Calculated properties

The (310) surface of B4AsP3 (P-43m) was studied in r2SCAN+rVV10, where its surface energy equals 2.18 J/m2.
Within r2SCAN, the (210) surface of tetrapalladium sulfide (P-421c) is found to have a surface energy of 1.23 J/m2.
The (110) surface of gallium(III) sulfide (Imm2) was studied in r2SCAN, where its surface energy equals 0.45 J/m2.
Within r2SCAN, the (0001) surface of CsTa3S6 (P63/mcm) is found to have a surface energy of 0.24 J/m2.
Within r2SCAN+U+rVV10, the (10-10) surface of CuGa3O5 (P-6m2) (remark: may be polar) is found to have a surface energy of 1.46 J/m2.
Within r2SCAN, the (20-21) surface of zirconium nickel tin (P-62m) (spin polarization neglected) is found to have a surface energy of 1.48 J/m2.
Within r2SCAN, the (211) surface of ScTiFe4Ge2 (P4/mmm) is found to have a surface energy of 1.62 J/m2.
The (110) surface of BiAsO3 (P21/c) was studied in r2SCAN, where its surface energy equals 0.20 J/m2.
The (11-20) surface of Tl2WO6 (P321) was studied in r2SCAN, where its surface energy equals 0.80 J/m2.
Within r2SCAN, the (112) surface of Cu2Au2O3 (I41/amd) is found to have a surface energy of 0.97 J/m2.
The (120) surface of W2Mo2C3 (Pmn21) was studied in r2SCAN, where its surface energy equals 3.17 J/m2.
The (11-3) surface of SrCa(O2)(OH)2 (C2/m) was studied in r2SCAN, where its surface energy equals 0.43 J/m2.
The (010) surface of SnSi2O5 (P21/c) was studied in r2SCAN, where its surface energy equals 0.30 J/m2.
The (11-1) surface of Li3CuGaAl3Ge8N16 (P1) was studied in r2SCAN (remark: may be polar), where its surface energy equals 1.89 J/m2.
Within r2SCAN, the (010) surface of Zn5O4F2 (Pmn21) is found to have a surface energy of 0.61 J/m2.
The (110) surface of Cu2CdO4 (I41/a) was studied in r2SCAN+U+rVV10 (remark: may be polar), where its surface energy equals 1.72 J/m2.